Computed values

Task: estimate the r2SCAN+rVV10 result for the reaction Si-O + HCl → Si-Cl + H-O of one molecule with one Si-O bond in amorphous SiOCN with 11 at.% H (Si<sub>40</sub>O<sub>40</sub>N<sub>18</sub>C<sub>10</sub>H<sub>14</sub> model) (at one 1.66 Å bond picked as typical, with the attacked Si bonded to 2 O, 1 N and 1 C, and the leaving O to 2 Si at an angle of 120° to the bond, in the product) (remark: the glass is a bond-switching model).
Answer: distance of the departing oxygen atom from the attacked silicon atom 3.03 Å, Si–Cl distance (attacked atom to the molecule's Cl) 2.09 Å, distance of the transferred hydrogen atom from the molecule's chlorine atom 2.54 Å and distance between the leaving O and the transferred H 0.96 Å

Q: What does r2SCAN+rVV10 give for the reaction Si-O + HBr → Si-Br + H-O of one molecule with one Si-O bond in borophosphosilicate glass with a 3:2:14 molar ratio of boron to phosphorus to silicon (model composition Si<sub>28</sub>B<sub>6</sub>P<sub>4</sub>O<sub>75</sub>) (product state for one 1.62 Å Si–O bond chosen for a low-energy transition state, attacked Si bonded to 4 O, leaving O bonded to 2 Si with a bond angle of 137°) (remark: the glass is a bond-switching model)?
A: The distance of the departing oxygen atom from the attacked silicon atom is 3.14 Å, the Si–Br distance (attacked atom to the molecule's Br) is 2.24 Å, the distance of the transferred hydrogen atom from the molecule's bromine atom is 2.32 Å and the distance between the leaving O and the transferred H is 0.97 Å.

Task: estimate the r2SCAN+rVV10 result for the reaction Si-O + H2S → Si-SH + H-O of one molecule with one Si-O bond in porous methylated silica glass (SiCOH) containing two CH3 groups per three Si (modeled by Si<sub>27</sub>C<sub>18</sub>O<sub>45</sub>H<sub>54</sub>) (after reaction at a typical Si–O bond with length 1.62 Å and Si–O–Si angle 141°, attacked Si initially having 3 O and 1 C neighbors, leaving O having 2 Si) (remark: the glass is a bond-switching model).
Answer: distance of the departing oxygen atom from the attacked silicon atom 3.51 Å, Si–S distance (attacked atom to the molecule's S) 2.12 Å, distance of the transferred hydrogen atom from the molecule's sulfur atom 2.91 Å and distance between the leaving O and the transferred H 0.97 Å

Task: estimate the r2SCAN+rVV10 result for the reaction Si-O + HCl → Si-Cl + H-O of one molecule with one Si-O bond in amorphous SiO2 of ordinary density, built by bond switching (at one 1.63 Å bond picked for a low product, with the attacked Si bonded to 4 O, and the leaving O to 2 Si at an angle of 130° to the bond, at the transition state) (remark: the glass is a bond-switching model).
Answer: distance of the departing oxygen atom from the attacked silicon atom 1.78 Å, Si–Cl distance (attacked atom to the molecule's Cl) 2.54 Å, distance of the transferred hydrogen atom from the molecule's chlorine atom 1.73 Å and distance between the leaving O and the transferred H 1.08 Å

Q: What does r2SCAN+rVV10 give for the reaction Si-O + CH3OH → Si-OCH3 + H-O of one molecule with one Si-O bond in PSG with a cation fraction P/(P + Si) of 1/9 (model Si<sub>32</sub>P<sub>4</sub>O<sub>74</sub>) (at one 1.63 Å bond picked for a low transition state, with the attacked Si bonded to 4 O, and the leaving O to 1 P and 1 Si at an angle of 155° to the bond, in the product) (remark: the glass is a bond-switching model)?
A: The distance of the departing oxygen atom from the attacked silicon atom is 3.09 Å, the Si–O distance (attacked atom to the molecule's O) is 1.64 Å, the distance of the transferred hydrogen atom from the molecule's oxygen atom is 1.47 Å and the distance between the leaving O and the transferred H is 1.02 Å.

Task: estimate the r2SCAN+rVV10 result for the reaction Si-O + HCl → Si-Cl + H-O of one molecule with one Si-O bond in borosilicate glass with an atomic ratio B:Si = 4:15 (modeled as Si<sub>30</sub>B<sub>8</sub>O<sub>72</sub>) (at one 1.62 Å bond picked for a low transition state, with the attacked Si bonded to 4 O, and the leaving O to 1 B and 1 Si at an angle of 136° to the bond, in the product) (remark: the glass is a bond-switching model).
Answer: distance of the departing oxygen atom from the attacked silicon atom 3.51 Å, Si–Cl distance (attacked atom to the molecule's Cl) 2.05 Å, distance of the transferred hydrogen atom from the molecule's chlorine atom 2.25 Å and distance between the leaving O and the transferred H 0.97 Å